formula  system  theory  remark  binding energy (positive if bound) relative to interstitial H 5.2 Å into the amorphous Al2O3 (Fermi level at the VBM of amorphous InGaZnO4) [eV]  binding energy (positive if bound) relative to interstitial H 5.2 Å into the amorphous Al2O3 (Fermi level at mid-gap of amorphous InGaZnO4) [eV]  binding energy (positive if bound) relative to interstitial H 5.2 Å into the amorphous Al2O3 (Fermi level at the CBM of amorphous InGaZnO4) [eV]
O-deficient site (V_O) with added H close to the a-Al2O3/a-InGaZnO4 interface  1.2 Å deep in a-Al2O3, measured from interface 1  HSE06  one site in one model; the defect moves or rebonds away from this site; a lower structure may be missing; the passivant doesn't stay bonded at the defect; includes a wider rearrangement of the stack; its depth differs with its charge; not checked against measurements  0.18  0.18  0.18